Simulation summary

crystal & space group & system & theory & remark & result \\
\hline
fluorite-type nickel disilicide & - & -2.25% [110] uniaxial strain & DFT (r2SCAN) & - & density of states within about 0.2 eV of the Fermi energy 0.277 states/eV per atom; mean Fermi velocity ⟨v_F⟩ 6.609 10⁵ m/s \\
KLaTi2O6 & P4/mmm & -3% biaxial strain in the (100) plane & DFT-LDA & - & cell length c 7.515 angstrom; ρ 5.563 g/cm3; average nearest-neighbor distance 2.039 angstrom; smallest first-neighbour distance of potassium 2.712 angstrom; maximum first-shell K–neighbour separation r_max 2.829 angstrom; strain perpendicular to the (100) plane 2.051 % \\
ordered ZnSe0.5S0.5 & P63mc & - & DFT (PBEsol) & - & computed VBM–CBM gap 1.45 eV \\
VNbO5 & Cm & -1.5% (001) biaxial strain & DFT (PBEsol) & doubtful & hole effective mass (harmonic mean over directions) 2.462 mₑ \\